First-principles data

## BaPtIn₂ (No. 63), r2SCAN-optimized geometry with lattice parameters a < c < b
LAK + Boltzmann transport with a constant mean free path results
remark: the same calculation in r2SCAN missed its lab check; the mean Hall coefficient's sign depends on the scattering that is assumed
295 K ordinary Hall coeff. (low field, B along a, − for electrons, + for holes): -4.79 ×10⁻¹⁰ m³/C
ordinary low-field Hall coefficient RH for B ∥ b at 295 K (negative for electrons): 2.55 ×10⁻¹⁰ m³/C
low-field ordinary Hall coefficient RH at 295 K for B ∥ c: 0.607 ×10⁻¹⁰ m³/C
direction-averaged initial slope dρ_H/dB of the ordinary Hall resistivity at 295 K (negative if electron-like): -0.544 ×10⁻¹⁰ m³/C

## Mo₂RuB₂ (No. 58), at the r2SCAN equilibrium geometry, lattice constants ordered c < a < b
r2SCAN + Boltzmann transport with a constant relaxation time results
remark: this method missed its lab check on Hall coefficients for a constant mean free path; the mean Hall coefficient's sign depends on the scattering that is assumed; so anisotropic that a polycrystal's value can lie far from the mean
295 K ordinary Hall coeff. (low field, B along a, − for electrons, + for holes): -2.56 ×10⁻¹⁰ m³/C
ordinary low-field Hall coefficient RH for B ∥ b at 295 K (negative for electrons): 0.698 ×10⁻¹⁰ m³/C
low-field ordinary Hall coefficient RH at 295 K for B ∥ c: 0.476 ×10⁻¹⁰ m³/C
direction-averaged initial slope dρ_H/dB of the ordinary Hall resistivity at 295 K (negative if electron-like): -0.464 ×10⁻¹⁰ m³/C

## MgAg₂Zn (No. 225), crystal structure from r2SCAN
LAK + Boltzmann transport with a constant relaxation time results
remark: the same calculation in r2SCAN missed its lab check on Hall coefficients for a constant mean free path
low-field Hall coefficient R0 at T = 295 K: 0.187 ×10⁻¹⁰ m³/C

## C14 Laves phase KAu2 (P63/mmc), r2SCAN structure
r2SCAN+SOC + Boltzmann transport with a constant mean free path results
remark: the same calculation in r2SCAN missed its lab check
295 K ordinary Hall coeff. (low field, B along a, − for electrons, + for holes): -0.613 ×10⁻¹⁰ m³/C
low-field ordinary Hall coefficient RH at 295 K for B ∥ c: -5.10 ×10⁻¹⁰ m³/C
direction-averaged initial slope dρ_H/dB of the ordinary Hall resistivity at 295 K (negative if electron-like): -2.11 ×10⁻¹⁰ m³/C

## CrB-type SrSi (No. 63), at the r2SCAN equilibrium geometry, lattice constants ordered c < a < b
PBEsol + Boltzmann transport with a constant mean free path results
remark: the same calculation in r2SCAN missed its lab check; the mean Hall coefficient's sign depends on the scattering that is assumed; so anisotropic that a polycrystal's value can lie far from the mean
295 K ordinary Hall coeff. (low field, B along a, − for electrons, + for holes): -14.9 ×10⁻¹⁰ m³/C
ordinary low-field Hall coefficient RH for B ∥ b at 295 K (negative for electrons): 8.90 ×10⁻¹⁰ m³/C
low-field ordinary Hall coefficient RH at 295 K for B ∥ c: 0.613 ×10⁻¹⁰ m³/C
direction-averaged initial slope dρ_H/dB of the ordinary Hall resistivity at 295 K (negative if electron-like): -1.79 ×10⁻¹⁰ m³/C

## Ni₃AuSi₆ (No. 166), crystal structure from r2SCAN
HSE06 + Boltzmann transport with a constant mean free path results
remark: the same calculation in r2SCAN missed its lab check; so anisotropic that a polycrystal's value can lie far from the mean
295 K ordinary Hall coeff. (low field, B along a, − for electrons, + for holes): 1.81 ×10⁻¹⁰ m³/C
low-field ordinary Hall coefficient RH at 295 K for B ∥ c: 2.28 ×10⁻¹⁰ m³/C
direction-averaged initial slope dρ_H/dB of the ordinary Hall resistivity at 295 K (negative if electron-like): 1.97 ×10⁻¹⁰ m³/C

## PtBi₂ (No. 157), crystal structure from r2SCAN
r2SCAN+SOC + Boltzmann transport with a constant mean free path results
remark: the same calculation in r2SCAN missed its lab check; without dispersion, so weakly bound layers or chains may lie too far apart
295 K ordinary Hall coeff. (low field, B along a, − for electrons, + for holes): 4.42 ×10⁻¹⁰ m³/C
low-field ordinary Hall coefficient RH at 295 K for B ∥ c: 20.5 ×10⁻¹⁰ m³/C
direction-averaged initial slope dρ_H/dB of the ordinary Hall resistivity at 295 K (negative if electron-like): 9.77 ×10⁻¹⁰ m³/C

## MgZr2 (R-3m)
RPBE + Boltzmann transport with electron-phonon scattering results
remark: the same calculation in r2SCAN missed its lab check on Hall coefficients for a constant mean free path; so anisotropic that a polycrystal's value can lie far from the mean; the functionals disagree on the Hall coefficient's sign
295 K ordinary Hall coeff. (low field, B along a, − for electrons, + for holes): -7.93 ×10⁻¹⁰ m³/C
low-field ordinary Hall coefficient RH at 295 K for B ∥ c: -8.21 ×10⁻¹⁰ m³/C
direction-averaged initial slope dρ_H/dB of the ordinary Hall resistivity at 295 K (negative if electron-like): -8.02 ×10⁻¹⁰ m³/C
phonon-limited Hall mobility at 295 K from direction-averaged transport coefficients: 15 cm²/Vs

## HfCuGa (No. 194), crystal structure from r2SCAN
r2SCAN + Boltzmann transport with a constant mean free path results
remark: this method missed its lab check; the lattice has imaginary phonons at 295 K in one or more functionals
295 K ordinary Hall coeff. (low field, B along a, − for electrons, + for holes): 0.978 ×10⁻¹⁰ m³/C
low-field ordinary Hall coefficient RH at 295 K for B ∥ c: 4.45 ×10⁻¹⁰ m³/C
direction-averaged initial slope dρ_H/dB of the ordinary Hall resistivity at 295 K (negative if electron-like): 2.13 ×10⁻¹⁰ m³/C

## B2 MgAg (No. 221), crystal structure from r2SCAN
r2SCAN + Boltzmann transport with a constant mean free path results
remark: this method missed its lab check
low-field Hall coefficient R0 at T = 295 K: 0.557 ×10⁻¹⁰ m³/C

## Rh (Fm-3m)
RPBE + Boltzmann transport with electron-phonon scattering results
remark: the same calculation in r2SCAN missed its lab check on Hall coefficients for a constant mean free path
low-field Hall coefficient R0 at T = 295 K: 0.750 ×10⁻¹⁰ m³/C
phonon-limited μH(295 K): 15 cm²/Vs

## L10 CuAu (P4/mmm), r2SCAN structure
r2SCAN+SOC + Boltzmann transport with a constant relaxation time results
remark: the same calculation in r2SCAN missed its lab check on Hall coefficients for a constant mean free path; the lattice has imaginary phonons at 295 K in one or more functionals
295 K ordinary Hall coeff. (low field, B along a, − for electrons, + for holes): -0.527 ×10⁻¹⁰ m³/C
low-field ordinary Hall coefficient RH at 295 K for B ∥ c: -0.295 ×10⁻¹⁰ m³/C
direction-averaged initial slope dρ_H/dB of the ordinary Hall resistivity at 295 K (negative if electron-like): -0.450 ×10⁻¹⁰ m³/C